Ta3NbN4O4 (Cm) by WC (remark: doubtful: it includes the strain energy of another functional's geometry) => E$_{form}$ -1.93 eV/atom
CdGeN$_{2}$ (P2$_{1}$/c) by DFT (PBEsol) (remark: doubtful) => hole effective mass (harmonic mean over directions) 1.485 m0
Ga5AlAs6 (Cm), +0.5% biaxial strain in the (001) plane by DFT (PBE) => computed E$_{gap}$ 0.28 eV
In3AlO6 (Cm) by DFT (LDA) => electron effective mass m* 0.16 m0